Computed values

Within DD-PBE0 on HSE06 geometries, an O vacancy defect in rutile (titanium(IV) oxide) (charge +1, spin 1/2, about Cs symmetry, nucleus: Ti with 6 O at 1.91 to 1.99 Å, 3.51 Å from the atom with the most spin) (remark: hardly checked against measurements for such a metal; the defect's images may have set the spin's place; its structure isn't quite that of the measured centre; the orbital term is left out, and may be large) is found to have an A_dip(⁴⁷Ti) (A∥ = A_iso + 2A_dip) of -0.53 MHz.

Ti replacing Si in beta-trisilicon tetranitride (P6_3/m, No. 176) (charge -1, spin 1/2, about Cs symmetry, nucleus: Ti with 4 N at 1.93 to 1.99 Å, part of the defect and with the most spin) was studied in PBEsol on HSE06 geometries (remark: transition-metal guests' couplings missed their lab check; the orbital term is left out, and may be large), where its A_dip(⁴⁷Ti) (A∥ = A_iso + 2A_dip) equals -13.0 MHz.

The vacancy–Ti complex (Vac_C–Ti_Si) in 4H-carborundum (4H polytype, charge -1, spin 1/2, on the hexagonal site of C and the quasi-cubic site of Si, about Cs symmetry, nucleus: Ti with 3 C at 2.07 to 2.19 Å and 1 Si at 2.63 Å, part of the defect and with the most spin) was studied in PBEsol on HSE06 geometries (remark: transition-metal guests' couplings missed their lab check; the orbital term is left out, and may be large), where its A_dip(⁴⁷Ti) (A∥ = A_iso + 2A_dip) equals -8.03 MHz.

Ti on Hf's site in monoclinic HfO2 (P21/c) (charge -1, spin 1/2, about C1 symmetry, nucleus: Ti with 7 O at 2.03 to 2.32 Å, part of the defect and with the most spin) was studied in DD-PBE0 on HSE06 geometries (remark: transition-metal guests' couplings missed their lab check; the orbital term is left out, and may be large), where its A_dip(⁴⁷Ti) (A∥ = A_iso + 2A_dip) equals 16.5 MHz.